Simulation summary

Formula; Space group; Method; Result
barium calcium zinc sulfide (BaCa2ZnS4); Cmcm; DFT (r2SCAN); "electron effective mass along [100] 0.26 m_e; electron effective mass m_e* along the b direction 0.58 m_e; conduction-band effective mass along c 0.97 m_e"
La-Rh-Ga compound La3Rh2Ga2; Pbcm; DFT (r2SCAN); ρλ product along the least favorable axis 56.8 ×10⁻¹⁶ Ω m²